{"formula": "Zr₆Pb₂C₃Bi₄", "sg": "C2/m", "xc": "DFT-r2SCAN", "net magnetic moment [μB/atom]": 0.0}
{"formula": "B2As3S2", "sg": "P3", "xc": "r2SCAN+rVV10", "net magnetic moment [μB/atom]": 0.0}
{"formula": "Ca4Ga6O12(O2)", "sg": "R3m", "case": "(13-41) surface", "xc": "DFT-r2SCAN", "remark": "may be polar", "surface energy [J/m2]": 1.3}
{"formula": "CsNb5W4Si18N36", "sg": "Cm", "xc": "DFT-r2SCAN", "density [g/cm³]": 4.47, "energy above competing phases [meV/atom]": 38, "cohesive energy [eV/atom]": 6.17, "states at Fermi level [per eV per atom]": 0.10}
{"formula": "Ni6V2O9", "sg": "P-31c", "xc": "DFT-HSE06", "theoretical least direct gap [eV]": 2.92, "density [g/cm³]": 6.10, "energy above competing phases [meV/atom]": 44}
{"formula": "Ba6Mo5BO23", "sg": "P-1", "case": "no spin", "xc": "r2SCAN+U", "volume [Å³/atom]": 17}
{"formula": "Zr₄VMoC₂N₂", "sg": "Pmma", "case": "(001) facet", "xc": "DFT-r2SCAN", "surface energy [J/m2]": 1.3}
{"formula": "La4MgNi", "sg": "F-43m", "case": "(111) surface, no spin", "xc": "DFT-PBEsol", "surface energy [J/m2]": 0.9}
{"formula": "HfTi₂VO₆", "sg": "R3", "xc": "DFT-r2SCAN", "formation energy [eV/atom]": -3.1}
{"formula": "Ta8Ir8Cu3Ga3Sn5", "sg": "R3m", "xc": "DFT-r2SCAN", "density [g/cm³]": 13.99, "energy above competing phases [meV/atom]": 69, "cohesive energy [eV/atom]": 6.30}
{"formula": "PdGe₁₅O₃₂", "sg": "C2", "xc": "r2SCANh", "formation energy [eV/atom]": -1.7}
{"formula": "Ta₆V₁₃WS₃₈", "sg": "P3̄", "xc": "DFT-r2SCAN", "volume [Å³/atom]": 19}
{"formula": "ZnBe₃Te₄", "sg": "P4̄m2", "xc": "DFT-r2SCAN", "shear modulus [GPa]": 37, "Young's modulus [GPa]": 91}
{"formula": "Zr2Nb2Mn3Fe3Si2", "sg": "P-6m2", "case": "(10-12) surface", "xc": "DFT-r2SCAN", "surface energy [J/m2]": 2.4}
{"formula": "orthorhombic cadmium stannate", "xc": "DFT-r2SCAN", "bulk modulus [GPa]": 156}
{"formula": "La₃Ge₅", "sg": "P6̄2m", "xc": "DFT-r2SCAN", "formation energy [eV/atom]": -0.8}